gas-phase oxidative addition RhCp + NH3 → RhH(NH2)Cp / ωB97X-D3(BJ) / reaction entropy change ΔS at 298 K and a pressure of 1 bar -153.9 J/(mol K) / ZPE contribution to the enthalpy of reaction 5.0 kJ/mol